Computed values

| formula | space group | functional | result |
|---|---|---|---|
| monoclinic KSr2TiCl8 | P2/m | hybrid DFT (HSE06) | maximum absolute local magnetic moment on Ti (atomic-sphere integration) 0.83 μB |
| tetragonal NdScSi | I4/mmm | DFT (r2SCAN) | plasma energy ħω_p 2.22 eV; rms electron group velocity at E_F 2.94 ×10⁵ m/s; product of electrical resistivity ρ and carrier mean free path λ 31.9 ×10⁻¹⁶ Ω m²; lowest Drude plasma frequency 1.58 eV; ħω_p (max) 2.48 eV; ρλ along the most favorable axis 25.4 ×10⁻¹⁶ Ω m² |
| trigonal RbFe(SO4)2 | P-3 | r2SCAN+U | net magnetization 0.00 μ_B/atom |
| Zr4Ga3Ge | Pmm2 | DFT (r2SCAN) | Fermi-level density of states 0.48 per eV per atom |